Calculated properties

Q: What does r2SCAN on r2SCAN+rVV10 geometries give for a free-standing (001) film of 3 cation layers cut from polar orthorhombic (Pca21) HfO2 (polar axis c, with 1 × (OH⁻ added on the positive face and H⁺ added on the negative face) per 26 Å² cell) (remark: not checked against measurements)?
A: The specific surface energy (mean of both faces, relative to the crystal and free H2O at 0 K) is 1.4 J/m2, the relative energy ΔE taking the bulk m-phase (P21/c) and isolated H$_{2}$O at 0 K as zero is 798.9 meV per cation, the bulk energy difference ΔE, parent phase minus monoclinic (P21/c) phase is 61.7 meV per cation and the ΔE$_{rxn}$ per pair of charges added to the faces (clean-slab reference, H$_{2}$O consumed, exothermic if negative) is -3.549 eV.

Task: estimate the r2SCAN on r2SCAN+rVV10 geometries result for a free-standing (101) film of 5 cation layers cut from tetragonal (P42/nmc) ZrO2 (indexed on a 3.6 × 3.6 × 5.2 Å cell, with 1 × (O replaced by 2 F) on each face per 45 Å² cell) (remark: not checked against measurements).
Answer: specific surface energy (mean of both faces, relative to the crystal and free HF and H2O at 0 K) 0.3 J/m2, E$_{form}$ referenced to monoclinic P21/c bulk and free molecular HF and H$_{2}$O at 0 K 176.3 meV per cation, bulk energy difference ΔE, parent phase minus monoclinic (P21/c) phase 79.8 meV per cation, energy of the exchange reaction between the bare film and HF, evolving H$_{2}$O, per O replaced by 2 F (negative if exothermic) -2.551 eV and magnitude of the vacuum-level step across the film 0.00 eV

Q: What does PBEsol on r2SCAN+rVV10 geometries give for a slab model of the tetragonal Hf$_{0.5}$Zr$_{0.5}$O$_{2}$ (101) surface (P42/nmc, free-standing, 2 cation layers) (bare slab with cations ordered in alternating Hf and Zr planes, Miller indices for a 3.6 × 3.6 × 5.2 Å cell) (remark: not checked against measurements)?
A: The specific surface energy (mean of both faces) is 1.2 J/m2, the total energy relative to the bulk m-phase (P21/c) is 921.8 meV per cation, the bulk energy difference ΔE, parent phase minus monoclinic (P21/c) phase is 106.6 meV per cation and the magnitude of the vacuum-level step across the film is 0.04 eV.

Task: estimate the r2SCAN+rVV10//rev-vdW-DF2 result for a PtSi(111) slab [Pnma, orthorhombic] (outer planes as cut: Si/Pt/Si/Si at depths of 0.0/0.3/0.4/0.5 Å, axes: 5.7 × 3.6 × 6.0 Å) (remark: not checked against measurements).
Answer: specific surface energy (at mid-range chemical potentials) 1.6 J/m2

Task: estimate the DFT (PBEsol) result for the (7 7 $\bar{2}$)-oriented surface of W [Im$\bar{3}$m, cubic] (non-reconstructed, misoriented from the (110) plane) (remark: not checked against measurements).
Answer: specific surface energy 3.8 J/m2

Task: estimate the r2SCAN+rVV10 result for a β-Ga$_{2}$O$_{3}$($\bar{2}$01) slab in vacuum (6 cation layers, bulk space group C2/m) (2×1 slab supercell, top and bottom each binding 6 H$_{2}$O per 45 Å² cell, (hkl) in the 12.2 × 3.0 × 5.8 Å setting) (remark: this method missed its lab check).
Answer: specific surface energy (mean of both faces, relative to the crystal and free H2O at 0 K) -1.2 J/m2 and adsorption energy per H$_{2}$O relative to the bare film (negative if favorable) -1.147 eV

Q: What does LDA on rescaled PBEsol geometries give for a Pb(111) slab [Fm$\bar{3}$m, cubic] (without surface reconstruction) (remark: not checked against measurements)?
A: The specific surface energy is 0.4 J/m2.
Experimentally, Pb (fcc, Fm-3m) has a mean surface energy of 0.56 J/m².

Task: estimate the r2SCAN+rVV10 result for a free-standing rock-salt (Fm-3m) ZnO(100) slab with 4 cation layers (bare surfaces) (remark: not checked against measurements).
Answer: specific surface energy (mean of both faces) 1.1 J/m2, energy difference ΔE relative to the bulk P63mc wurtzite polymorph 453.7 meV per cation, energy of the crystal that it was cut from relative to the bulk wurtzite (P63mc) phase 148.0 meV per cation and magnitude of the vacuum-level step across the film 0.00 eV

Q: What does one-shot HSE06 on r2SCAN+rVV10 orbitals and geometries give for an unsupported ultrathin film of alpha-phase Al$_{2}$O$_{3}$ (corundum, R$\bar{3}$c) consisting of 6 cation layers parallel to (11$\bar{2}$0) (indices referred to a 4.8 × 4.8 × 13.0 Å cell, 1 O adsorbed as peroxide per 36 Å² surface cell on each side) (remark: not checked against measurements)?
A: The specific surface energy (mean of both faces, relative to the crystal and free O2 at 0 K) is 2.3 J/m2, the total energy referenced to the bulk alpha phase (corundum structure, R$\bar{3}$c) and isolated O$_{2}$ molecules (T = 0 K) is 424.5 meV per cation, the ΔE per O added as peroxide (from bare film + O$_{2}$, ΔE < 0 favourable) is 0.376 eV and the ionization energy shift with respect to the bare film (referenced to the bulk band edge, average of both faces) is 0.14 eV.

Task: estimate the optB88-vdW//rev-vdW-DF2 result for the (112) surface of CuAl2 [I4/mcm] (outer planes as cut: Al2Cu2/Al/Al/Al2Cu2 at depths of 0.0/0.7/1.4/2.1 Å, axes: 6.0 × 6.0 × 4.9 Å) (remark: not checked against measurements).
Answer: specific surface energy (at mid-range chemical potentials) 1.4 J/m2

Q: What does r2SCAN on r2SCAN+rVV10 geometries give for a free-standing (100)-oriented anatase TiO$_{2}$ film (I41/amd, 8 cation layers thick) (2×1 lateral supercell (A = 72 Å²), top and bottom surfaces each carrying 2 NH$_{3}$) (remark: not checked against measurements)?
A: The specific surface energy (mean of both faces, relative to the crystal and free NH3 at 0 K) is 0.4 J/m2 and the adsorption energy per NH$_{3}$ relative to the bare film (negative if favorable) is -0.772 eV.

Q: What does RPBE on rescaled PBEsol geometries give for an Al(223) slab [Fm$\bar{3}$m, cubic] (non-reconstructed, misoriented from the (111) plane) (remark: not checked against measurements)?
A: The specific surface energy is 0.8 J/m2.
As measured, Al (Fm-3m) has a mean surface energy of 0.98 J/m² (crystal-vapor).

Task: estimate the RPBE on rescaled PBEsol geometries result for a CoSi$_{2}$(110) slab (fluorite structure, unreconstructed, stoichiometric, vicinal to (111), terraces terminated by a complete Si-Co-Si trilayer, most stable edge termination in PBEsol at mid-range chemical potentials, lowest-coordinated atom 6-fold Co) (remark: not checked against measurements).
Answer: specific surface energy 1.6 J/m2

Q: What does RPBE//rev-vdW-DF2 give for an AlCu(100) slab [C2/m, monoclinic] (outer planes as cut: Cu/Cu/Al/Al at depths of 0.0/0.2/1.0/1.3 Å, axes: 12.1 × 4.1 × 6.9 Å) (remark: not checked against measurements)?
A: The specific surface energy (at mid-range chemical potentials) is 1.6 J/m2.

Q: What does RPBE//rev-vdW-DF2 give for a HfSi(001) slab [Pnma, orthorhombic] (outer planes as cut: Hf/Si/Si/Hf at depths of 0.0/0.1/1.2/1.3 Å, axes: 6.9 × 3.8 × 5.2 Å) (remark: not checked against measurements)?
A: The specific surface energy is 1.7 J/m2.

Q: What does RPBE//rev-vdW-DF2 give for a Rh$_{2}$Si(001) slab [Pnma, orthorhombic] (outer planes as cut: Si/Rh/Rh/Si at depths of 0.0/0.7/1.5/2.1 Å, axes: 5.5 × 3.9 × 7.4 Å) (remark: not checked against measurements)?
A: The specific surface energy (at mid-range chemical potentials) is 2.1 J/m2.

Q: What does r2SCAN+rVV10 give for a freestanding AlN thin film with (10$\bar{1}$0) orientation and 6 cation layers derived from the wurtzite structure (P63mc) (2×1 lateral supercell (A = 31 Å²), top and bottom surfaces each carrying 1 NH$_{3}$) (remark: not checked against measurements)?
A: The specific surface energy (mean of both faces, relative to the crystal and free NH3 at 0 K) is 1.3 J/m2, the 0 K formation energy E$_{form}$ relative to wurtzite bulk (P63mc) and NH$_{3}$(g) is 201.9 meV per cation and the adsorption energy per NH$_{3}$ relative to the bare film (negative if favorable) is -2.663 eV.

Task: estimate the r2SCAN+rVV10 on rescaled PBEsol geometries result for an Ir(701) slab [Fm$\bar{3}$m, cubic] (non-reconstructed, misoriented from the (100) plane) (remark: not checked against measurements).
Answer: specific surface energy 3.6 J/m2

Task: estimate the PBEsol on r2SCAN+rVV10 geometries result for a self-standing CeO$_{2}$(110) film of 8 cationic layers derived from the bulk Fm-3m fluorite structure (O → 2 Cl substitution, 1 per 42 Å² on each side) (remark: not checked against measurements).
Answer: specific surface energy (mean of both faces, relative to the crystal and free HCl and H2O at 0 K) 0.4 J/m2, energy relative to the bulk cubic (fluorite, Fm-3m) phase and free HCl and H2O at 0 K 133.4 meV per cation, energy of the exchange reaction between the bare film and HCl, evolving H$_{2}$O, per O replaced by 2 Cl (negative if exothermic) -1.933 eV and magnitude of the vacuum-level step across the film 0.00 eV

Q: What does r2SCAN+rVV10//rev-vdW-DF2 give for a Ni$_{2}$Si(101) slab [Pnma, orthorhombic] (outer planes as cut: Ni/Ni/Si/Ni at depths of 0.0/0.9/1.1/1.4 Å, axes: 5.0 × 3.7 × 7.0 Å) (remark: not checked against measurements)?
A: The specific surface energy (at mid-range chemical potentials) is 2.8 J/m2.

Q: What does optB88-vdW//rev-vdW-DF2 give for a RhSi(101) slab [Pnma, orthorhombic] (outer planes as cut: Si/Rh2/Rh2/Si at depths of 0.0/0.2/1.9/2.2 Å, axes: 5.6 × 3.1 × 6.4 Å) (remark: not checked against measurements)?
A: The specific surface energy (at mid-range chemical potentials) is 2.6 J/m2.